First-principles data

| Crystal | Space group | Functional | Remark | E_form of the lowest-energy stoichiometric antisite pair [eV] |
|---|---|---|---|---|
| ordered Cu₂Te₂.₅Se₀.₅ | Pmmn | r²SCAN | another defect is cheaper | 1.04 |